DFT results

Ge2BrF4 [C2]
functional: HSE06 hybrid DFT
calculated least direct gap: 4.56 eV
calculated band gap with spin-orbit coupling: 4.42 eV

HfAg2Te3 [C2/m]
functional: r2SCAN+rVV10
calculated least direct gap: 0.76 eV
calculated band gap with spin-orbit coupling: 0.59 eV

V2CoIrSi2 [Pm]
functional: HSE06 hybrid DFT
calculated least direct gap: 1.22 eV
calculated band gap with spin-orbit coupling: 1.12 eV
calculated least direct gap with spin-orbit coupling: 1.16 eV

PtRbCsH2 [R3m]
functional: r2SCAN+rVV10
calculated least direct gap: 2.56 eV
calculated band gap with spin-orbit coupling: 2.07 eV

Ag2OsCl4F2 [C2/m]
functional: HSE06 hybrid DFT
calculated least direct gap: 2.58 eV

MgCd2TeO6 [P21/c]
functional: HSE06 hybrid DFT
calculated least direct gap: 3.35 eV
calculated band gap with spin-orbit coupling: 3.35 eV
calculated least direct gap with spin-orbit coupling: 3.35 eV

La3In5O12 [Ia-3d]
functional: HSE06 hybrid DFT
calculated least direct gap: 3.67 eV
calculated band gap with spin-orbit coupling: 3.65 eV

SrCa2IrO6 [P21/c]
functional: HSE06 hybrid DFT
calculated least direct gap: 2.21 eV

MnPO4F [P-1]
functional: HSE06 hybrid DFT
calculated least direct gap: 2.05 eV

Cd3NaCsO4 [Cm]
functional: HSE06 hybrid DFT
calculated least direct gap: 1.97 eV
calculated band gap with spin-orbit coupling: 1.97 eV

CaLa2CoO6 [P21/c]
functional: HSE06 hybrid DFT
calculated least direct gap: 3.18 eV

WP4O12 [C2/c]
functional: HSE06 hybrid DFT
calculated least direct gap: 2.14 eV

CoCuLiF6 [P4_2nm]
functional: HSE06 hybrid DFT
calculated least direct gap: 2.92 eV

Cu2CsF7 [C2/c]
functional: HSE06 hybrid DFT
calculated least direct gap: 3.37 eV
calculated band gap with spin-orbit coupling: 3.33 eV

CaGa2P2 [R-3m]
functional: HSE06 hybrid DFT
calculated least direct gap: 1.38 eV
calculated band gap with spin-orbit coupling: 0.67 eV

PdLi2P2O7 [Imma]
functional: HSE06 hybrid DFT
calculated least direct gap: 2.98 eV
calculated band gap with spin-orbit coupling: 2.96 eV